DFT results

[HSE06 on r2SCAN geometries] amorphous indium gallium zinc oxide with an atomic ratio of In:Ga:Zn = 5:1:6, hydroxyl's H at interstitial H (charge -1; with two electrons trapped on metals) (remark: such values missed their lab check, which had only other elements; a learned potential made the glass; most sites may ionize in a larger cell; some sites aren't minima in HSE06; most sites include a lasting rearrangement of the glass; most sites are probably less stable than at charge +1): mean magnitude of the ²H quadrupolar coupling constant C_Q over the 4 sites whose O is bonded to 1 In and 2 Zn = 0.241 MHz
[r2SCAN] amorphous indium gallium zinc oxide with an atomic ratio of In:Ga:Zn = 3:1:1, H on metal at an O vacancy holding one H (charge -1; with two electrons trapped on metals) (remark: such values missed their lab check, which had only other elements; a learned potential made the glass; most sites may ionize in a larger cell; some sites include a lasting rearrangement of the glass; most sites are probably less stable than at charge +1): unsigned quadrupolar coupling C_Q of the ²H nucleus, average of 9 sites = 0.061 MHz, ²H quadrupole coupling e²qQ/h (C_Q), smallest magnitude among 9 sites = 0.041 MHz, unsigned quadrupolar coupling C_Q of the ²H nucleus, greatest value among 9 sites = 0.089 MHz, standard deviation (1σ) of the magnitude of the ²H quadrupolar coupling constant C_Q over 9 sites = 0.017 MHz
[LAK on r2SCAN geometries] amorphous indium gallium zinc oxide with an atomic ratio of In:Ga:Zn = 2:1:3, H on metal at an O vacancy holding two H (charge 0) (remark: such values missed their lab check, which had only other elements; a learned potential made the glass): unsigned quadrupolar coupling C_Q of the ²H nucleus, average of 4 sites = 0.071 MHz, ²H quadrupole coupling e²qQ/h (C_Q), smallest magnitude among 4 sites = 0.034 MHz, unsigned quadrupolar coupling C_Q of the ²H nucleus, greatest value among 4 sites = 0.092 MHz, standard deviation (1σ) of the magnitude of the ²H quadrupolar coupling constant C_Q over 4 sites = 0.026 MHz
[LAK on r2SCAN geometries] amorphous In-Ga oxide (In:Ga = 3:1), hydroxyl's H at an O vacancy holding two H (charge +2) (remark: such values missed their lab check, which had only other elements; a learned potential made the glass; some sites include a lasting rearrangement of the glass): unsigned quadrupolar coupling C_Q of the ²H nucleus, average of 4 sites = 0.239 MHz, ²H quadrupole coupling e²qQ/h (C_Q), smallest magnitude among 4 sites = 0.199 MHz, unsigned quadrupolar coupling C_Q of the ²H nucleus, greatest value among 4 sites = 0.289 MHz, standard deviation (1σ) of the magnitude of the ²H quadrupolar coupling constant C_Q over 4 sites = 0.040 MHz
[LAK on r2SCAN geometries] amorphous ternary oxide containing indium and zinc in a mole ratio of 1 to 3, hydroxyl's H at interstitial H (charge -1; with two electrons trapped on metals) (remark: such values missed their lab check, which had only other elements; a learned potential made the glass; most sites may ionize in a larger cell; some sites include a lasting rearrangement of the glass; most sites are probably less stable than at charge +1): unsigned quadrupolar coupling C_Q of the ²H nucleus, average of 16 sites = 0.215 MHz, ²H quadrupole coupling e²qQ/h (C_Q), smallest magnitude among 16 sites = 0.085 MHz, unsigned quadrupolar coupling C_Q of the ²H nucleus, greatest value among 16 sites = 0.295 MHz, standard deviation (1σ) of the magnitude of the ²H quadrupolar coupling constant C_Q over 16 sites = 0.059 MHz, mean magnitude of the ²H quadrupolar coupling constant C_Q over the 8 sites whose O is bonded to 1 In and 2 Zn = 0.215 MHz, size of the quadrupole coupling C_Q of ²H (mean over the 3 sites where its O is bonded to 3 Zn) = 0.207 MHz
[r2SCAN] amorphous Ga2O3, H on metal at an O vacancy holding one H (charge +1) (remark: such values missed their lab check, which had only other elements; a learned potential made the glass; some sites include a lasting rearrangement of the glass): unsigned quadrupolar coupling C_Q of the ²H nucleus, average of 12 sites = 0.073 MHz, ²H quadrupole coupling e²qQ/h (C_Q), smallest magnitude among 12 sites = 0.050 MHz, unsigned quadrupolar coupling C_Q of the ²H nucleus, greatest value among 12 sites = 0.085 MHz, standard deviation (1σ) of the magnitude of the ²H quadrupolar coupling constant C_Q over 12 sites = 0.010 MHz, size of the quadrupole coupling C_Q of ²H (mean over the 4 sites where it's bonded to 1 Ga) = 0.076 MHz, size of the quadrupole coupling C_Q of ²H (mean over the 7 sites where it's bonded to 2 Ga) = 0.073 MHz
[HSE06 on r2SCAN geometries] amorphous In-Ga oxide (In:Ga = 1:1), H on metal at an O vacancy holding one H (charge +1) (remark: such values missed their lab check, which had only other elements; a learned potential made the glass; some sites include a lasting rearrangement of the glass): unsigned quadrupolar coupling C_Q of the ²H nucleus, average of 12 sites = 0.068 MHz, ²H quadrupole coupling e²qQ/h (C_Q), smallest magnitude among 12 sites = 0.040 MHz, unsigned quadrupolar coupling C_Q of the ²H nucleus, greatest value among 12 sites = 0.084 MHz, standard deviation (1σ) of the magnitude of the ²H quadrupolar coupling constant C_Q over 12 sites = 0.015 MHz, size of the quadrupole coupling C_Q of ²H (mean over the 3 sites where it's bonded to 2 In) = 0.056 MHz, size of the quadrupole coupling C_Q of ²H (mean over the 7 sites where it's bonded to 1 In and 1 Ga) = 0.075 MHz
[LAK on r2SCAN geometries] amorphous In2O3, H on metal at an O vacancy holding two H (charge 0) (remark: such values missed their lab check, which had only other elements; a learned potential made the glass; some sites aren't minima in HSE06; some sites include a lasting rearrangement of the glass): unsigned quadrupolar coupling C_Q of the ²H nucleus, average of 8 sites = 0.055 MHz, ²H quadrupole coupling e²qQ/h (C_Q), smallest magnitude among 8 sites = 0.047 MHz, unsigned quadrupolar coupling C_Q of the ²H nucleus, greatest value among 8 sites = 0.071 MHz, standard deviation (1σ) of the magnitude of the ²H quadrupolar coupling constant C_Q over 8 sites = 0.008 MHz
[HSE06 on r2SCAN geometries] amorphous indium gallium zinc oxide with an atomic ratio of In:Ga:Zn = 2:3:1, H on metal at interstitial H (charge -1) (remark: such values missed their lab check, which had only other elements; a learned potential made the glass; some sites include a lasting rearrangement of the glass; most sites probably have a lower form): unsigned quadrupolar coupling C_Q of the ²H nucleus, average of 8 sites = 0.070 MHz, ²H quadrupole coupling e²qQ/h (C_Q), smallest magnitude among 8 sites = 0.033 MHz, unsigned quadrupolar coupling C_Q of the ²H nucleus, greatest value among 8 sites = 0.097 MHz, standard deviation (1σ) of the magnitude of the ²H quadrupolar coupling constant C_Q over 8 sites = 0.021 MHz
[HSE06 on r2SCAN geometries] amorphous indium gallium zinc oxide with an atomic ratio of In:Ga:Zn = 2:2:1, hydroxyl's H at interstitial H (charge +1) (remark: such values missed their lab check, which had only other elements; a learned potential made the glass; some sites include a lasting rearrangement of the glass): unsigned quadrupolar coupling C_Q of the ²H nucleus, average of 32 sites = 0.233 MHz, ²H quadrupole coupling e²qQ/h (C_Q), smallest magnitude among 32 sites = 0.124 MHz, unsigned quadrupolar coupling C_Q of the ²H nucleus, greatest value among 32 sites = 0.300 MHz, standard deviation (1σ) of the magnitude of the ²H quadrupolar coupling constant C_Q over 32 sites = 0.043 MHz, size of the quadrupole coupling C_Q of ²H (mean over the 3 sites where its O is bonded to 2 Ga) = 0.207 MHz, mean magnitude of the ²H quadrupolar coupling constant C_Q over the 3 sites whose O is bonded to 1 Ga and 1 Zn = 0.260 MHz
[LAK on r2SCAN geometries] low-density amorphous InGaZnO4 (4.75 g/cm³), H on metal at interstitial H (charge -1) (remark: such values missed their lab check, which had only other elements; a learned potential made the glass; some sites aren't minima in HSE06; some sites include a lasting rearrangement of the glass; most sites probably have a lower form): size of the quadrupole coupling C_Q of ²H (mean over the 7 sites where it's bonded to 1 In) = 0.057 MHz, size of the quadrupole coupling C_Q of ²H (mean over the 3 sites where it's bonded to 1 In and 1 Zn) = 0.056 MHz
[HSE06 on r2SCAN geometries] amorphous In-Ga oxide (In:Ga = 2:1), H on metal at interstitial H (charge -1) (remark: such values missed their lab check, which had only other elements; a learned potential made the glass; some sites include a lasting rearrangement of the glass; most sites probably have a lower form): unsigned quadrupolar coupling C_Q of the ²H nucleus, average of 8 sites = 0.056 MHz, ²H quadrupole coupling e²qQ/h (C_Q), smallest magnitude among 8 sites = 0.036 MHz, unsigned quadrupolar coupling C_Q of the ²H nucleus, greatest value among 8 sites = 0.081 MHz, standard deviation (1σ) of the magnitude of the ²H quadrupolar coupling constant C_Q over 8 sites = 0.016 MHz
[r2SCAN] amorphous indium gallium zinc oxide with an atomic ratio of In:Ga:Zn = 2:1:2, H on metal at interstitial H (charge -1) (remark: such values missed their lab check, which had only other elements; a learned potential made the glass; some sites aren't minima in HSE06; some sites include a lasting rearrangement of the glass; most sites probably have a lower form): unsigned quadrupolar coupling C_Q of the ²H nucleus, average of 16 sites = 0.056 MHz, ²H quadrupole coupling e²qQ/h (C_Q), smallest magnitude among 16 sites = 0.036 MHz, unsigned quadrupolar coupling C_Q of the ²H nucleus, greatest value among 16 sites = 0.077 MHz, standard deviation (1σ) of the magnitude of the ²H quadrupolar coupling constant C_Q over 16 sites = 0.015 MHz, size of the quadrupole coupling C_Q of ²H (mean over the 3 sites where it's bonded to 2 In) = 0.048 MHz, size of the quadrupole coupling C_Q of ²H (mean over the 5 sites where it's bonded to 1 In and 1 Zn) = 0.053 MHz
[HSE06 on r2SCAN geometries] amorphous indium gallium zinc oxide with an atomic ratio of In:Ga:Zn = 1:3:6, H on metal at an O vacancy holding one H (charge -1; with two electrons trapped on metals) (remark: such values missed their lab check, which had only other elements; a learned potential made the glass; some sites may ionize in a larger cell; some sites aren't minima in HSE06; some sites include a lasting rearrangement of the glass; most sites are probably less stable than at charge +1): unsigned quadrupolar coupling C_Q of the ²H nucleus, average of 12 sites = 0.068 MHz, ²H quadrupole coupling e²qQ/h (C_Q), smallest magnitude among 12 sites = 0.030 MHz, unsigned quadrupolar coupling C_Q of the ²H nucleus, greatest value among 12 sites = 0.098 MHz, standard deviation (1σ) of the magnitude of the ²H quadrupolar coupling constant C_Q over 12 sites = 0.019 MHz, size of the quadrupole coupling C_Q of ²H (mean over the 4 sites where it's bonded to 1 Ga and 1 Zn) = 0.078 MHz, size of the quadrupole coupling C_Q of ²H (mean over the 3 sites where it's bonded to 1 In and 1 Zn) = 0.067 MHz
[HSE06 on r2SCAN geometries] amorphous indium gallium zinc oxide with an atomic ratio of In:Ga:Zn = 4:1:1, H on metal at interstitial H (charge -1) (remark: such values missed their lab check, which had only other elements; a learned potential made the glass; some sites aren't minima in HSE06; some sites include a lasting rearrangement of the glass; most sites probably have a lower form): unsigned quadrupolar coupling C_Q of the ²H nucleus, average of 16 sites = 0.055 MHz, ²H quadrupole coupling e²qQ/h (C_Q), smallest magnitude among 16 sites = 0.028 MHz, unsigned quadrupolar coupling C_Q of the ²H nucleus, greatest value among 16 sites = 0.080 MHz, standard deviation (1σ) of the magnitude of the ²H quadrupolar coupling constant C_Q over 16 sites = 0.016 MHz, size of the quadrupole coupling C_Q of ²H (mean over the 5 sites where it's bonded to 2 In) = 0.058 MHz, size of the quadrupole coupling C_Q of ²H (mean over the 3 sites where it's bonded to 2 In and 1 Zn) = 0.040 MHz
[LAK on r2SCAN geometries] amorphous In-Ga-Zn oxide (In:Ga:Zn = 10:1:1), H on metal at interstitial H (charge -1) (remark: such values missed their lab check, which had only other elements; a learned potential made the glass; some sites include a lasting rearrangement of the glass; most sites probably have a lower form): unsigned quadrupolar coupling C_Q of the ²H nucleus, average of 15 sites = 0.054 MHz, ²H quadrupole coupling e²qQ/h (C_Q), smallest magnitude among 15 sites = 0.030 MHz, unsigned quadrupolar coupling C_Q of the ²H nucleus, greatest value among 15 sites = 0.099 MHz, standard deviation (1σ) of the magnitude of the ²H quadrupolar coupling constant C_Q over 15 sites = 0.019 MHz
[r2SCAN] amorphous ternary oxide containing indium and zinc in a mole ratio of 5 to 1, H on metal at an O vacancy holding one H (charge +1) (remark: such values missed their lab check, which had only other elements; a learned potential made the glass): unsigned quadrupolar coupling C_Q of the ²H nucleus, average of 6 sites = 0.050 MHz, ²H quadrupole coupling e²qQ/h (C_Q), smallest magnitude among 6 sites = 0.040 MHz, unsigned quadrupolar coupling C_Q of the ²H nucleus, greatest value among 6 sites = 0.078 MHz, standard deviation (1σ) of the magnitude of the ²H quadrupolar coupling constant C_Q over 6 sites = 0.014 MHz
[r2SCAN] amorphous indium gallium zinc oxide with an atomic ratio of In:Ga:Zn = 3:1:2, hydroxyl's H at an O vacancy holding two H (charge +2) (remark: such values missed their lab check, which had only other elements; a learned potential made the glass; some sites include a lasting rearrangement of the glass): unsigned quadrupolar coupling C_Q of the ²H nucleus, average of 5 sites = 0.226 MHz, ²H quadrupole coupling e²qQ/h (C_Q), smallest magnitude among 5 sites = 0.140 MHz, unsigned quadrupolar coupling C_Q of the ²H nucleus, greatest value among 5 sites = 0.303 MHz, standard deviation (1σ) of the magnitude of the ²H quadrupolar coupling constant C_Q over 5 sites = 0.066 MHz
[HSE06 on r2SCAN geometries] amorphous indium gallium zinc oxide with an atomic ratio of In:Ga:Zn = 1:2:1, H on metal at an O vacancy holding one H (charge +1) (remark: such values missed their lab check, which had only other elements; a learned potential made the glass; some sites include a lasting rearrangement of the glass): unsigned quadrupolar coupling C_Q of the ²H nucleus, average of 12 sites = 0.069 MHz, ²H quadrupole coupling e²qQ/h (C_Q), smallest magnitude among 12 sites = 0.046 MHz, unsigned quadrupolar coupling C_Q of the ²H nucleus, greatest value among 12 sites = 0.092 MHz, standard deviation (1σ) of the magnitude of the ²H quadrupolar coupling constant C_Q over 12 sites = 0.015 MHz
[HSE06 on r2SCAN geometries] amorphous indium gallium zinc oxide with an atomic ratio of In:Ga:Zn = 1:3:2, hydroxyl's H at an O vacancy holding two H (charge +2) (remark: such values missed their lab check, which had only other elements; a learned potential made the glass; some sites include a lasting rearrangement of the glass): unsigned quadrupolar coupling C_Q of the ²H nucleus, average of 6 sites = 0.250 MHz, ²H quadrupole coupling e²qQ/h (C_Q), smallest magnitude among 6 sites = 0.202 MHz, unsigned quadrupolar coupling C_Q of the ²H nucleus, greatest value among 6 sites = 0.286 MHz, standard deviation (1σ) of the magnitude of the ²H quadrupolar coupling constant C_Q over 6 sites = 0.035 MHz
[HSE06 on r2SCAN geometries] amorphous indium gallium zinc oxide with an atomic ratio of In:Ga:Zn = 2:1:1, H on metal at interstitial H (charge -1) (remark: such values missed their lab check, which had only other elements; a learned potential made the glass; some sites include a lasting rearrangement of the glass; most sites probably have a lower form): size of the quadrupole coupling C_Q of ²H (mean over the 5 sites where it's bonded to 1 In and 1 Ga) = 0.053 MHz, size of the quadrupole coupling C_Q of ²H (mean over the 5 sites where it's bonded to 1 In and 1 Zn) = 0.060 MHz
[r2SCAN] amorphous In-Ga-Zn oxide (In:Ga:Zn = 3:2:1), H on metal at an O vacancy holding one H (charge +1) (remark: such values missed their lab check, which had only other elements; a learned potential made the glass; some sites include a lasting rearrangement of the glass): unsigned quadrupolar coupling C_Q of the ²H nucleus, average of 6 sites = 0.048 MHz, ²H quadrupole coupling e²qQ/h (C_Q), smallest magnitude among 6 sites = 0.031 MHz, unsigned quadrupolar coupling C_Q of the ²H nucleus, greatest value among 6 sites = 0.069 MHz, standard deviation (1σ) of the magnitude of the ²H quadrupolar coupling constant C_Q over 6 sites = 0.017 MHz
[r2SCAN] amorphous ternary oxide containing indium and zinc in a mole ratio of 1 to 1, H on metal at an O vacancy holding two H (charge 0) (remark: such values missed their lab check, which had only other elements; a learned potential made the glass; some sites include a lasting rearrangement of the glass): unsigned quadrupolar coupling C_Q of the ²H nucleus, average of 8 sites = 0.059 MHz, ²H quadrupole coupling e²qQ/h (C_Q), smallest magnitude among 8 sites = 0.038 MHz, unsigned quadrupolar coupling C_Q of the ²H nucleus, greatest value among 8 sites = 0.091 MHz, standard deviation (1σ) of the magnitude of the ²H quadrupolar coupling constant C_Q over 8 sites = 0.016 MHz
[HSE06 on r2SCAN geometries] amorphous ternary oxide containing indium and gallium in a mole ratio of 1 to 5, H on metal at an O vacancy holding one H (charge -1; with two electrons trapped on metals) (remark: such values missed their lab check, which had only other elements; a learned potential made the glass; some sites include a lasting rearrangement of the glass; most sites are probably less stable than at charge +1): unsigned quadrupolar coupling C_Q of the ²H nucleus, average of 6 sites = 0.083 MHz, ²H quadrupole coupling e²qQ/h (C_Q), smallest magnitude among 6 sites = 0.072 MHz, unsigned quadrupolar coupling C_Q of the ²H nucleus, greatest value among 6 sites = 0.097 MHz, standard deviation (1σ) of the magnitude of the ²H quadrupolar coupling constant C_Q over 6 sites = 0.010 MHz